We ran r2SCAN on Au₂IrSc₅ (Pbam, No. 55) and found that its formation energy from the elements is -0.8 eV per atom.